Simulation summary

Se_N at an interfacial N dangling bond with three Ga back-bonds in Si$_3$N$_4$ on the polar faces of Al$_{0.25}$Ga$_{0.75}$N, 1.0 Å from the Si$_3$N$_4$/N-face Al$_{0.25}$Ga$_{0.75}$N(000-1) interface (interface 2), on the Al$_{0.25}$Ga$_{0.75}$N side by DFT-r2SCAN (remark: one site in one model; shallow levels aren't counted) => most stable defect charge state with the Fermi energy at the valence-band maximum of Al$_{0.25}$Ga$_{0.75}$N 2 e, q(E$_F$ = E$_{CBM}$), Al$_{0.25}$Ga$_{0.75}$N 0.00 e